First-principles data

[GGA-PBE] AlBN2 (space group P3m1, No. 156), +2.4% uniaxial strain along [0001], other dimensions held: lowest zone-center optical phonon frequency (negative if imaginary) = 304.0 1/cm
[GFN1-xTB (tight binding)] Ga4P3As (space group P-4m2), -2.4% biaxial strain in the (001) plane: lowest zone-center optical phonon frequency (negative if imaginary) = 63.47 1/cm
[GGA-PBE] ordered Ga0.125Al0.875N (space group Pm, No. 6): lowest zone-center optical phonon frequency (negative if imaginary) = 140.3 1/cm, mean electronic dielectric constant ε∞ = 4.689, polarization-averaged long-wavelength refractive index = 2.165
[GGA-PBE] 15R-zinc monosulfide (space group R3m, No. 160): lowest zone-center optical phonon frequency (negative if imaginary) = 48.20 1/cm, mean electronic dielectric constant ε∞ = 5.915, polarization-averaged long-wavelength refractive index = 2.432, optical anisotropy Δn (ne − no) = 0.010; vs lab value: ZnS (phase not stated): refractive index 2.4 (Ag-activated); ZnS (wurtzite, P63mc): size of the birefringence 0.02; ZnS (zincblende, F-43m): electronic permittivity 5.14
[Tersoff (force field)] GeSi3 (space group R3m), -1.2% biaxial strain in the (0001) plane: lowest zone-center optical phonon frequency (negative if imaginary) = 147.1 1/cm
[PET-OMat-S (machine-learned potential)] RbCuInN2 (space group P-4m2): lowest zone-center optical phonon frequency (negative if imaginary) = 39.39 1/cm
[PET-OMat-S (machine-learned potential)] Nb3Ag (space group Pm-3m, No. 221), on the lattice of Zr3Ag: lowest zone-center optical phonon frequency (negative if imaginary) = 52.23 1/cm
[DFT-LDA] InGa2Sb3 (space group P3m1, No. 156): lowest zone-center optical phonon frequency (negative if imaginary) = 33.33 1/cm
[DFT-LDA] Pb3Ge (space group C2/m): lowest zone-center optical phonon frequency (negative if imaginary) = 13.28 1/cm
[r²SCAN] ferruccite (sodium borofluoride) (space group Cmcm, No. 63): lowest zone-center optical phonon frequency (negative if imaginary) = 40.54 1/cm, mean electronic dielectric constant ε∞ = 1.757, polarization-averaged long-wavelength refractive index = 1.325; vs lab value: refractive index 1.301 (at 589 nm, least principal value)
[Buckingham (force field)] TiO2 (space group P3221), +1.6% biaxial strain in the (0001) plane: lowest zone-center optical phonon frequency (negative if imaginary) = 59.86 1/cm
[PET-OMat-S (machine-learned potential)] Sc5In2N7 (space group R-3m, No. 166): lowest zone-center optical phonon frequency (negative if imaginary) = 70.92 1/cm